DFT results

NaRh2H7 (space group #65) by r2SCAN meta-GGA -> density 4.81 g/cm³, energy above competing phases 26 meV/atom, cohesive energy 2.98 eV/atom, states at Fermi level 0.13 per eV per atom
Sb2Te2Se (space group #160) by r²SCAN+D4 -> density 6.16 g/cm³, energy above competing phases 21 meV/atom